crystal & space group & case & functional & remark & result \\
\hline
ZnInNO & #26 & neutral indium monovacancy (V$_{\mathrm{In}}$), 32-atom cell, from the pure elements & DFT-PBEsol & - & formation energy 5.69 eV \\
Ru$_{2}$In$_{3}$Pb & #69 & - & GAM & doubtful: the cell and its end members may not have kept one structure & energy of mixing from RuIn2 and RuPb2 in the P4/mmm structure 23.45 meV/atom \\
Ge$_{2}$AlTaO$_{6}$ & - & nanosheet & rSCAN & - & ionization energy 6.20 eV \\
MnFe$_{3}$Co$_{2}$SnSi & #115 & - & DFT-PBEsol & doubtful: the average over energy may be far from the value at the Fermi level itself, and can even change the other way & spin polarisation near the Fermi level 16.08 % \\
Al$_{3}$PAs$_{2}$ & #6 & antimony dopant on a phosphorus site (Sb$_{\mathrm{P}}$) (site 1 of 2), 1 in 8 & hybrid DFT (HSE06) & doubtful: it includes the strain energy of another functional's geometry & substitution energy 1.16 eV \\
NbNiSn & P63/mmc & neutral Sn vacancy, 36-atom cell, from the pure elements & hybrid DFT (HSE06) & doubtful: it includes the strain energy of another functional's geometry & formation energy 3.14 eV \\
Ga3Al4P6Sb & R3m & neutral P vacancy (site 2 of 6), 42-atom cell, from the pure elements & r2SCAN+SOC & doubtful: it includes the strain energy of another functional's geometry & formation energy 4.44 eV \\
La$_{2}$CuZn$_{4}$Al$_{3}$ & #115 & neutral zinc monovacancy (V$_{\mathrm{Zn}}$) (site 3 of 3), 30-atom cell & DFT (r2SCAN) & - & density of states within about 0.4 eV of the Fermi level 0.486 states/eV per atom \\
TaNiP & #62 & (100) face, 6.0 Å film & HISS & doubtful: it includes the strain energy of another functional's geometry & surface energy 2.85 J/m2 \\
Sc$_{5}$Ru$_{4}$Pt & #123 & - & PET-OMat-S (machine-learned potential) & - & volume 16.8 Å³/atom \\
NaCd4As3 & R-3m & In substituting for Cd (4-fold site), 1 in 16 & PET-OMAD-S (machine-learned potential) & - & substitution energy 0.12 eV \\
Zr$_{5}$Ge$_{3}$ & #193 & tantalum dopant on a zirconium site (Ta$_{\mathrm{Zr}}$) (15-fold site), 10% Ta & DFT-PBEsol & - & density of states within about 0.4 eV of the Fermi level 0.593 states/eV per atom \\
AuCoS2 & R-3m & (10-10) surface, 5.7 Å film & DFT-PBEsol & - & work function 5.17 eV \\
Mg2Cd4SeTe5 & Pmm2 & neutral Mg vacancy (site 1 of 2), 24-atom cell, from the pure elements & DFT-PBEsol & doubtful & formation energy 3.65 eV \\
CsC$_{2}$N$_{5}$ & #15 & - & HISS & - & theoretical widest gap near the Fermi level 6.550 eV; theoretical gap between filled and empty levels 6.550 eV \\
Zr2CoSi2 & C2/m & - & DFT-PBEsol & - & density of states within about 0.2 eV of the Fermi level 0.706 states/eV per atom \\
NbMo$_{7}$ & #166 & neutral molybdenum monovacancy (V$_{\mathrm{Mo}}$) (site 3 of 3), 32-atom cell & DFT (LDA) & - & density of states within about 0.4 eV of the Fermi level 0.647 states/eV per atom \\
LaScSe$_{2}$ & - & (11$\bar{2}$0)-oriented slab, about 12 Å thick (on the ordered crystal's own axes), with Y for the outermost La & DFT (r2SCAN) & - & work function 2.87 eV \\
V$_{4}$MnAl & #123 & (110) face, 4.2 Å film & HSEsol & - & theoretical band gap 0.00 eV \\
SnGeSi4 & I-4m2 & - & DFT-PBEsol & - & formation energy 0.09 eV/atom \\
Ir3Pt & P4/mmm & (110) surface, 9.6 Å film & hybrid DFT (HSE06) & doubtful: it includes the strain energy of another functional's geometry & surface energy 2.98 J/m2 \\
CrGaB$_{2}$O$_{6}$ & #148 & - & EV93 & - & largest spin moment on one atom 2.864 μB \\
SnGeSi6 & P-42m & - & DFT (r2SCAN) & - & volume 22.1 Å³/atom \\
Ti$_{6}$RhCu & #139 & (100) face, 8.5 Å film & DFT (r2SCAN) & - & theoretical band gap 0.00 eV \\